With r²SCAN, we obtain for the V-Fe-Co-Ga compound VFeCoGa in F$\bar{4}$3m (under biaxial strain of -1.6% in the (001) plane) a theoretical energy gap of 0.00 eV. Calculations on Ga$_{4}$AlBN$_{6}$ in R3 (-2% [0001] uniaxial strain) with r²SCAN yield a theoretical energy gap of 3.33 eV. Calculations on CdSnGeZnSe$_{4}$ in Pm with DD-r2SCANH yield a theoretical energy gap of 1.14 eV. Calculations on the tantalum gallium carbide Ta$_{2}$GaC in R3m with HSE06 yield a theoretical energy gap of 0.00 eV. Calculations on SrPdO3 in C2/m (-1% biaxial strain in the (010) plane) with HSE06 yield a theoretical energy gap of 3.15 eV. With r²SCAN, we obtain for the Zr-V-Ru compound Zr$_{3}$VRu$_{4}$ in Im$\bar{3}$m a theoretical energy gap of 0.00 eV. Calculations on CsKBe2Br6 in Cm (+1.5% biaxial strain in the (100) plane, other dimensions held) with MN12-SX yield a theoretical energy gap of 4.67 eV. With M06-SX, we obtain for SiSn in P$\bar{6}$m2 (under biaxial strain of +1% in the (0001) plane) a theoretical energy gap of 0.52 eV. Calculations on the zirconium titanium antimonide Zr$_{2}$TiSb in P4/mmm with HSE12s yield a theoretical energy gap of 0.00 eV. With WC, we obtain for V4NbSi4 in I4/m a theoretical energy gap of 0.00 eV. With HSE06, we obtain for the Y-Au-Cu compound Y$_{2}$AuCu in Amm2 a theoretical energy gap of 0.00 eV. With PBEsol, we obtain for BaNiCu in P-6m2 (on the lattice of BaNiZn) a theoretical energy gap of 0.00 eV.